Computed values

With r2SCAN+rVV10, we obtain for Ta2VTe6 in C2/m a mean Bader charge (Ta) of 1.39 e, a mean Bader charge (V) of 1.09 e and a mean Bader charge (Te) of -0.65 e.
With r²SCAN, we obtain for V2CoIrSi2 in Pm a cohesive energy with spin-orbit coupling of 5.53 eV/atom.
Calculations on VCr2PtN in P4/mmm with r²SCAN yield a states at the Fermi level of 0.56 per eV per atom.
Calculations on HfNbAs in Pnma with r²SCAN yield a unscreened plasma energy of free electrons of 3.32 eV, a least unscreened plasma energy over polarisations of 2.89 eV, a lowest plasmon of 20.31 eV, a sunlight absorbed by an opaque piece of 45 %, a daylight through a 10 nm film of 20 % and a width of hyperbolic range of 0.00 eV.
With r²SCAN, we obtain for SrHoCuS3 in Cmcm a formation energy of -1.96 eV per atom.
Calculations on TlPb2NpO8 in Cmmm with r²SCAN yield a states at the Fermi level per eV per atom of its element (Tl 6s) of 0.11, a states at the Fermi level per eV per atom of its element (Tl 6p) of 0.045, a states at the Fermi level per eV per atom of its element (Pb 6s) of 0.25, a states at the Fermi level per eV per atom of its element (Pb 6p) of 0.011, a states at the Fermi level per eV per atom of its element (Np 6d) of 0.039 and a states at the Fermi level per eV per atom of its element (Np 5f) of 0.43.
Calculations on MnNiPtAl in F-43m with r²SCAN yield a states at Fermi level with spin-orbit coupling of 0.61 per eV per atom and a cohesive energy with spin-orbit coupling of 4.82 eV/atom.
Calculations on Mg2AgAl in Amm2 with r²SCAN yield an interband ε2 (3 eV) of 8.3 and an interband ε2 (5 eV) of 1.8.
Calculations on NaAg2InF6 in P21/c with r²SCAN yield a field gradient Vzz (Na) of -0.34 ×10²¹ V/m², a field gradient's asymmetry (Na) of 0.42, a quadrupole coupling size (Na) of 0.860 MHz, a highest NQR line (Na) of 0.442 MHz, a field gradient Vzz (Ag) of -3.21 ×10²¹ V/m² and a field gradient's asymmetry (Ag) of 0.72.
With r²SCAN, we obtain for Hf4Rh7Ge6 in Im-3m an elastic constant (C11) of 306 GPa, an elastic constant (C12) of 141 GPa and an elastic constant (C44) of 106 GPa.
With r2SCAN+rVV10, we obtain for CsCuCrTeSe2 in P2_1/m a volume of 26.6 Å³ per atom.
With r²SCAN, we obtain for AgZnScF6 in P-31c an electrons per atom (filled shells, F 2p) of 5.7 and a band centre from the valence band top (filled shells, F 2p) of -4.20 eV.